the (001) LuLiS2 surface (space group I4_1/amd) (8.1 Å thick) was studied in HISS+SOC, where its electron affinity equals 2.67 eV. Within GGA-PBEsol, a neutral Co-on-Pt antisite in Fe2CoPtB2 (space group Fmm2) (36-atom cell, from the pure elements) is found to have a formation energy of -0.71 eV. Al8RhNi3 (space group Pm-3m) was studied in GGA-PBEsol, where its volume equals 15.3 Å³ per atom. Within HSE03, the (11-20) surface of Y2NiAs2 (space group P63/mmc) (4.0 Å film) is found to have a calculated smallest direct gap of 1.073 eV. the (11-20) HgCd2Se2Te surface (space group P3m1) (6.6 Å thick) was studied in GGA-PBEsol, where its ionization energy equals 5.33 eV. Within HSE06+D3(BJ), an As dopant on a Se site (AsSe) (next to 2 Pt and 1 Zr) in PtZr2HfSe8 (space group P2/m) (1 of 16 replaced) (remark: doubtful: a hybrid seldom loses a moment, so this one has probably kept a false state from its start) is found to have a calculated widest gap near the Fermi level of 0.676 eV, a calculated gap between filled and empty levels of 0.000 eV, a net spin moment of the cell of 0.000 μB and a largest spin moment on one atom of 0.001 μB. A neutral interstitial H atom (H(i)) in ZnCdMgSe3 (space group P6_3mc) (periodic cell with 36 atoms) was studied in GGA-PBEsol, where its calculated widest gap near the Fermi level equals 0.787 eV and its calculated gap between filled and empty levels equals 0.000 eV. Within GGA-PBEsol, the (100) Tl2CuAgCl6 surface (space group I4/mmm) (6.9 Å thick) is found to have an electron affinity of 6.06 eV. Within r²SCAN, the (10-11) surface of BaFe2H6 (space group P6/mmm) (12.3 Å film) is found to have a work function of 3.51 eV. A (101) film of Sn2Rh (thickness ≈ 11 Å, Ge substituted for the outermost Sn) was studied in HSEsol, where its work function equals 4.61 eV. Within GGA-PBEsol, the (11-20) HgCd2MgTe4 surface (space group P3m1) (6.9 Å thick) is found to have an electron affinity of 3.72 eV. Within BEEF-vdW, a (001) film of NbScGe (around 7 Å in thickness, indices relative to the ordered structure's axes, outermost Sc exchanged for As) is found to have a density of states within about 0.2 eV of the Fermi level of 0.338 states/eV per atom. Within TASK, a Rb dopant on a Ra site (RbRa) in SnZrRa2O6 (space group Fm-3m) (1 of 8 replaced) is found to have a largest spin moment on one atom of 0.044 μB. Within PBEsol+DMFT, Al2CoTi (space group R-3m) is found to have a largest lasting moment of a d shell in the paramagnet of 0.547 μB, a largest instantaneous moment of a d shell of 1.667 μB and a mass enhancement of the quasiparticles of 1.560. the (11-20) ZnRh2Ba surface (space group R-3m) (6.6 Å thick) was studied in HSEsol, where its work function equals 3.20 eV. Experimentally, CuAu3 (ordered L1_2, Pm-3m) has a band gap of 0 eV (metallic, no gap). CuAu3 (space group Cmmm) was studied in HSE, where its calculated band gap equals 0.00 eV. Pb substituting for Tl in Rb2NaTlF6 (space group Fm-3m) (1 in 4) was studied in DFT-LDA (remark: doubtful: it includes the strain energy of another functional's geometry), where its substitution energy equals -0.18 eV. the (110) Pb3SSeTe surface (space group P2_1/m) (7.7 Å thick) was studied in GGA-PBEsol, where its electron affinity equals 3.70 eV. Within r²SCAN, Ni4LaSi2 (space group I4/mcm) is found to have a lattice constant a of 7.309 Å, a lattice constant c of 7.294 Å, a density of 7.328 g/cm³, a mean distance to the nearest neighbour of 2.437 Å and a shortest distance between two atoms of 2.329 Å. the (10-11) Pd4W surface (space group R-3m) (4.8 Å thick) was studied in GGA-PBEsol, where its density of states within about 0.2 eV of the Fermi level equals 1.316 states/eV per atom. Within r²SCAN, a neutral Hf vacancy (3-fold site) in Hf4C3Ge (space group P63/mmc) (48-atom cell, from the pure elements) (remark: doubtful) is found to have a formation energy of 5.39 eV. Within SevenNet-0 (machine-learned potential), a neutral Ge vacancy in Sr3GeSe4 (space group Pmn21) (32-atom cell, from the pure elements) (remark: doubtful: the cell, or its vacuum, may be too small for this result) is found to have a formation energy of 0.93 eV. Within GGA-PBEsol, the (100) SnMg2SiP4 surface (space group I-4) (11.6 Å thick) is found to have an ionization energy of 5.14 eV. A Mo dopant on a Zr site (MoZr) in ZrFeMnSi2 (space group I-4m2) (1 of 5 replaced) was studied in r²SCAN, where its density of states within about 0.4 eV of the Fermi level equals 0.447 states/eV per atom, its spin polarisation near the Fermi level equals 8.64 %, its net spin moment of the cell equals 25.52 μB and its largest spin moment on one atom equals 2.969 μB.